Calculated properties

formula  symmetry  case  method  remark  result
tetragonal NbMnNi2  I4/mmm  parallel spins  HSE06  -  density of states within about 0.4 eV of the Fermi level 0.432 states/eV per atom; spin polarisation near the Fermi level -48.63 %; largest spin moment on one atom 3.438 μB
monoclinic InAl2As2Sb  Cm  keeping the InAl2P2Sb lattice  PBEsol  -  hole mass (harmonic mean over directions) 0.181 m_e; shear modulus (Hill average) 30.94 GPa; Young's modulus (Hill average) 82.47 GPa; Poisson's ratio (Hill average) 0.333; longitudinal speed of sound in a polycrystal 4.987 km/s
SrMg5Pb2O  Cm  -  MACE-MPA-0 (machine-learned potential)  without LO-TO splitting  highest zone-center phonon 298 cm-1
orthorhombic Ga4AlInN6  Cmmm  uniaxially strained by -1.6% along [001]  HSE06  -  volume 9.7 Å³/atom
rhombohedral Ru2Al2Co  R3m  -  BEEF-vdW  -  density of states within about 0.2 eV of the Fermi level 0.922 states/eV per atom; spin polarisation near the Fermi level -7.52 %; largest spin moment on one atom 0.934 μB
orthorhombic SnGeO4  Cmmm  (100) biaxial strain, ε = -2.4%  mBEEF  -  theoretical band gap 2.08 eV
trigonal Ga2Al4Sb3As3  P3m1  -  HSE06  doubtful: it includes the strain energy of another functional's geometry  formation energy -0.39 eV/atom
ZrPt3Ge2Si2  Pm  -  MACE-MPA-0 (machine-learned potential)  -  volume 16.7 Å³/atom